DFT results

DFT (PBEsol) gives Ni3SnN [Pm-3m] (-3% biaxial strain in the (111) plane) a lowest optical phonon at the zone centre (negative if imaginary) of -86.42 cm⁻¹.